Simulation summary

Within MACE-MPA-0 (machine-learned potential), Cu2Ta [I4/mmm, No. 139] is found to have a shear modulus (Hill average) of 56.55 GPa, a Young's modulus (Hill average) of 150.9 GPa, an elastic constant C11 of 200.0 GPa, an elastic constant C12 of 120.5 GPa, an elastic constant C13 of 129.7 GPa and an elastic constant C33 of 204.5 GPa.

Within DFT-r2SCAN, Ca3AsBrCl2 [P4/mmm] (on the lattice of Ca3PBrCl2) is found to have a shear modulus (Hill average) of 29.11 GPa, a Young's modulus (Hill average) of 72.10 GPa, an elastic constant C11 of 106.8 GPa, an elastic constant C12 of 12.99 GPa and an elastic constant C13 of 14.81 GPa.

Within EAM (force field), Ta2MoCo8Ni [P3m1] is found to have a shear modulus (Hill average) of 55.53 GPa, a Young's modulus (Hill average) of 151.0 GPa, an elastic constant C11 of 272.3 GPa, an elastic constant C12 of 135.9 GPa, an elastic constant C13 of 129.0 GPa and an elastic constant C33 of 279.2 GPa.

Within PET-OMat-S (machine-learned potential), Cu3Cr [Pmmn, No. 59] (remark: not the ground state) is found to have a shear modulus (Hill average) of 50.84 GPa, a Young's modulus (Hill average) of 132.9 GPa, a Poisson's ratio (Hill average) of 0.307, a longitudinal speed of sound in a polycrystal of 4.771 km/s, a transverse speed of sound in a polycrystal of 2.518 km/s and an elastic Debye temperature of 360.5 K.